DFT results

[PBEsol+SOC] W [P6/mmm]: calculated electronic band gap = 0.00 eV; vs observed: W (Im-3m): band gap 0 eV (a metal, no gap)
[LAK] Rb2AgRhH6 [P-3m1]: calculated electronic band gap = 2.65 eV